- GaCo4Ni3 in P4/mmm: RPA@PBEsol (remark: doubtful: it includes the strain energy of another functional's geometry) formation energy -0.1 eV/atom
- Ni4ZrHfSi4 in Cmmm: vdW-DF3-opt2 volume 14 Å³/atom